Computed values

amorphous Al2O3 with 7.2 OH per nm², reaction AlMe3 → AlMe2* + Me* (AlMe3 = trimethylaluminium) at a full inhibitor layer of bis(dimethylamino)dimethylsilane (bound by SiMe2(NMe2)2 + H* → SiC4H12N* + C2H7N; 1.8 per nm²), 1.11 nm² cell, gas at 10 Pa | transition-state theory on r2SCAN+rVV10 (remark: not checked against measurements; from a constrained structure, not a true saddle; one patch of a glass that a learned potential made; the product can fall back, so it assumes a further step that takes 1 s; the slab has a lower form; the true top may be higher; with estimated vibrations) | log10 of the net rate per site in s⁻¹, ignoring competing reactions (150 °C): -11.9 | log10 of the net rate per site in s⁻¹, ignoring competing reactions (250 °C): -9.7 | log10 of the net rate per site in s⁻¹, ignoring competing reactions (350 °C): -10.0
surface reaction CH2CH2OH_ads → CH2CHOH_ads + H_ads on single-crystal Ru(0001) | harmonic transition-state theory on RPBE//rev-vdW-DF2 | log10 of the forward rate constant in s⁻¹ (200 °C): 8.2 | log10 of the forward rate constant in s⁻¹ (300 °C): 9.0 | log10 of the forward rate constant in s⁻¹ (400 °C): 9.6 | log10 of the backward rate constant in s⁻¹ (300 °C, per site at unit coverages): 6.0
SiH3N(CH3)2 adsorbed on Si-terminated C49-TiSi2(021) (axes a < c < b) | rev-vdW-DF2 (remark: the surface itself rearranges) | shortest bond from adsorbate N to surface Si: 1.90 Å | shortest bond from adsorbate Si to surface Ti: 2.63 Å | shortest bond from adsorbate Si to surface Si: 2.83 Å | shortest bond from adsorbate H to surface Ti: 1.85 Å | C-N bond length within the adsorbate: 1.49 Å | N-Si bond length within the adsorbate: 1.97 Å
gaseous InF(NH2)2⁺, doublet, cation of: diamidofluoroindium | ωB97X-D3(BJ) | Hirshfeld charge on the In atom: 0.98 e | Hirshfeld charge on the F atom: -0.29 e | least positive Hirshfeld charge on one amido ligand: -0.04 e | most positive Hirshfeld charge on one amido ligand: 0.36 e | Hirshfeld spin population on the In atom: 0.03 | Hirshfeld spin population on the F atom: 0.00
the gas-phase reaction Ge(dmamp)2 + HF → GeF(dmamp) + Hdmamp, dmamp: 1-dimethylamino-2-methyl-2-propoxo | PBE0-D3(BJ) | magnitude of the transition state's imaginary frequency: 330 cm-1 | F-H distance in the transition state (breaking bond): 1.194 Å | Ge-O distance in the transition state (breaking bond): 2.084 Å | O-H distance in the transition state (forming bond): 1.140 Å | Ge-F distance in the transition state (forming bond): 2.340 Å
(010) surface of YF3, reaction Y* + F* + H(Me2amd)(g) → Y(Me2amd)* + HF(g) (Me2amd = N,N'-dimethylacetamidinate) at a top Y atom (originally bonded to 8 F), A = 1.66 nm² per surface cell | r2SCAN+rVV10 (remark: not checked against measurements) | reaction energy of the ligand's uptake: 0.67 eV
the reaction CH3NH* → CH2NH* + H* on Co/Si-terminated CoSi(100) | optB88-vdW//rev-vdW-DF2 (remark: not checked against measurements) | reaction energy (each species adsorbed separately): 0.40 eV
CCCCC* on Si-terminated NbSi2(10-12) | optB88-vdW//rev-vdW-DF2 (remark: the same calculation in rev-vdW-DF2 missed its lab check) | formation energy (against CH4(g) and H2(g)): 7.73 eV